Calculated properties

With DFT (PBEsol), we obtain for In2GaAl2P5 (indium gallium aluminum phosphide) (space group #160) a volume per atom of 22 Å3/atom.
Calculations on VCr2Sn (space group Fm-3m) with DFT (PBEsol) (remark: doubtful) yield a volume per atom of 14 Å3/atom.
With PET-OMAD-S (machine-learned potential), we obtain for the W-Ta compound W2Ta3 (space group #69) (uniaxial strain ε = -1% along [100]) a volume per atom of 17 Å3/atom.
Calculations on Ge5Si (space group #44) (uniaxial strain ε = -2% along [100]) with GFN1-xTB (tight binding) yield a volume per atom of 24 Å3/atom.